Computed values

Formula & Case & Functional & Remark & DOS within ~0.2 eV of E$_F$ [states/eV per atom] & Spin polarization near the Fermi level [%] & Maximum spin magnetic moment on a single atom [μB] & Strain-induced change in total energy [meV atom⁻¹] & Mean normal membrane stress (tension positive) [N/m] \\
\hline
FeI$_2$ & two-dimensional (2D) nanosheet, +1% biaxial strain in its plane & GGA-PBE & not the ground state & 1.133 & -99.99 & 3.463 & 1.588 & 0.383 \\